At the r²SCAN+rVV10 level, a cluster of 2 rhodium atoms on the (101) face of α-cristobalite SiO2 bearing 4.9 silicon-bound CH3 groups per square nanometer (remark: this method missed its lab check; reactions weren't searched for, so a lower one may exist) shows an energy of a form that breaks surface bonds, relative to the lowest intact form of -1.88 eV.